Simulation summary

Within DFT-r2SCAN, MgCd2Zn3Te6 (Cm) is found to have an electron effective mass of 0.12 electron masses.

Rb<sub>2</sub>SiH<sub>6</sub> (Fm-3m) was studied in DFT (LDA), where its electron effective mass equals 0.42 electron masses.

Within MS2, HfTiS<sub>3</sub>Se (P3m1) (remark: doubtful: the gap is so narrow that the bands may be inverted) is found to have an electron effective mass of 0.70 electron masses.

GaCdAsS (R3m) was studied in DFT (LDA), where its electron effective mass equals 0.04 electron masses.

Within GFN1-xTB (tight binding), BeAg2I4 (I-42m) is found to have an electron effective mass of 0.34 electron masses.

Within DFT (LDA), K2CdSiS3Te (Cm) is found to have an electron effective mass of 0.24 electron masses.

ScSb<sub>3</sub>Se<sub>4</sub>Te<sub>2</sub> (Pm) was studied in vdW-DF3-opt1 (remark: doubtful), where its electron effective mass equals 0.63 electron masses.

Cd3Zn3S2Se4 (P3m1) was studied in DFT-r2SCAN, where its electron effective mass equals 0.13 electron masses.

Within EV93, HgCu<sub>2</sub>GeS<sub>3</sub>Se (Cm) is found to have an electron effective mass of 0.09 electron masses.

CaTlInBrCl3 (Cm) was studied in DFT-PBEsol, where its electron effective mass equals 0.61 electron masses.

CdMg3ZnS2Te3 (Cm) was studied in r²SCAN+rVV10, where its electron effective mass equals 0.20 electron masses.

Al<sub>4</sub>GaP<sub>2</sub>N<sub>3</sub> (C2) was studied in r²SCAN+D3(BJ), where its electron effective mass equals 0.34 electron masses.